Computed values

## low-density a-InGaZnO4 (ρ = 5.24 g/cm³), O atom (bonded to 2 Ga and 1 Zn; 3.44 Å from the defect) at an O vacancy holding two H (charge 0; as two H on metals; the missing O was bonded to 1 In, 1 Ga and 1 Zn; nearest metals Ga at 1.7 Å, Zn at 1.8 Å, In at 2.7 Å, Zn at 2.8 Å and In at 3.5 Å)
r2SCAN results
remark: not checked against measurements; a learned potential made the glass; with the core hole its sign may differ
O 1s binding energy shift without final-state effects, relative to the O average in the defect-free film: -0.04 eV
defect-induced initial-state shift in the O 1s binding energy of the same atom: 0.01 eV